Simulation summary

| Crystal | Case | Theory | P(central)–O(leaving) bond length [Å] | Magnitude of the imaginary wavenumber [cm⁻¹] |
|---|---|---|---|---|
| second transition state in the aqueous cleavage of the P-O bond of PO(OH)2-OPO(OH)2 (a cluster model of phosphosilicate glass) by H3PO4 | 3 further explicit waters, etchant at 1 mol/L, associative path; at this point: P-O breaks and H transfer | B3LYP-D4/C-PCM | 2.057 | 143 |